First-principles data

We ran rev-vdW-DF2 on SrHfF6 [R-3m] and found that its formation energy is -3.96 eV atom⁻¹. As measured, unstrained S2Ti (P-3m1) has a band gap of 0.2 eV (approximate, degenerate semiconductor). We ran HSE06+D3(BJ) on 1T-S2Ti [P-3m1, No. 164] (-1% uniaxial strain along [11-20]) (remark: doubtful) and found that its theoretical electronic band gap is 0.29 eV. When As2CoRh [Pmn21, No. 31] is calculated with hybrid DFT (HSE06), the mean density of states in a window of roughly ±0.4 eV centred on E_F is 0.336 states/eV per atom, the Hill-averaged shear modulus G_H is 76.16 GPa, the aggregate Young's modulus Y (VRH) is 199.5 GPa, the highest zone-center phonon frequency of the computed cell is 312.3 cm^-1, the mixing energy relative to RhAs and CoAs in the Pnma structure is 43.84 meV atom⁻¹ and the Poisson's ratio ν_H in the Hill approximation is 0.310. We ran DFT (r2SCAN) on Ba2H6Zn [P-3m1, No. 164] (+2.4% biaxial strain in the (0001) plane) (remark: without LO-TO splitting) and found that its top zone-centre optical mode is 1190 cm^-1. When AlGa2Zr [P4/mmm, No. 123] is calculated with BEEF-vdW, the formation energy is -0.43 eV atom⁻¹. When Ag9Li [P4/mmm, No. 123] is calculated with DFT (r2SCAN) (remark: without LO-TO splitting), the top zone-centre optical mode is 334 cm^-1. When B2O6SnTi [R-3, No. 148] is calculated with MACE-MPA-0 (machine-learned potential), the frequency of the lowest Γ-point optical mode (negative values denote imaginary frequencies) is -59.78 cm^-1. We ran DFT (r2SCAN) on NbTa4Ti [F-43m, No. 216] (on the lattice of TiNbCr4) (remark: without LO-TO splitting) and found that its top zone-centre optical mode is 435 cm^-1. We ran DFT (PBEsol) on CGaTi3 [Cmcm, No. 63] (-2.4% uniaxial strain along [001], other dimensions held) (remark: without LO-TO splitting) and found that its top zone-centre optical mode is 669 cm^-1. When K3Li3P2 [R-3m] is calculated with DFT (r2SCAN), the volume is 26.6 Å3/atom. When AlMoNbTi3 [I4/mmm, No. 139] is calculated with DFT (PBEsol), the formation energy is -0.17 eV atom⁻¹. We ran DFT (r2SCAN) on GeMg2SiSr2 [P4mm, No. 99] (-0.75% uniaxial strain along [110]) and found that its lattice constant a is 4.528 Å, its lattice constant c is 7.574 Å, its theoretical density is 3.471 g cm⁻³, its mean nearest-neighbour distance is 2.973 Å, its shortest center-to-vertex distance in the Sr coordination polyhedron is 3.318 Å and its maximum first-shell Sr–neighbour separation r_max is 3.438 Å.